A neutral vacancy on the Cd sublattice (site 4 of 4) in Cd4Hg2Se5Te [Cm] (36 atoms per supercell, pure elements as reference) was studied in PBEsol (remark: doubtful), where its formation energy E_f equals 2.67 eV. A (10-10) slab of La3RhAl3Ge2 (lanthanum rhodium aluminum germanide) [P-62m] (12.5 Å thin film) was studied in HSE06 (remark: doubtful: it includes the strain energy of another functional's geometry), where its surface formation energy equals 1.02 J/m². Neutral antisite Cu on the Pd sublattice in intermetallic CaLaPdCu [F-43m] (32 atoms per supercell, pure elements as reference) was studied in r2SCAN+SOC (remark: doubtful: it includes the strain energy of another functional's geometry), where its formation energy E_f equals 1.31 eV. Within PBEsol, a (100) slab of NdRu2Ge2 (neodymium ruthenium germanide) [I4/mmm] (6.3 Å thin film) is found to have a surface formation energy of 2.07 J/m². Within optPBE-vdW, RhCu5 [P4/mmm] is found to have a density of states N(E) averaged over approximately EF ± 0.2 eV of 0.659 states/eV per atom. Within PBEsol, a (10-11) slab of aluminum diboride [P6/mmm] (18.3 Å thin film) is found to have a vacuum work function of 4.41 eV. Within LDA, the (010) surface of CuCdGaS3 [Cm] (3.8 Å film) is found to have a calculated minimum direct energy gap of 1.631 eV. Within HSE06, an In-on-Si substitution in Ge2HfN8Si3 [R-3m] (1 out of 6) is found to have a calculated widest band gap in the vicinity of the Fermi level of 2.071 eV and a calculated ε(lowest unoccupied) − ε(highest occupied) of 0.000 eV.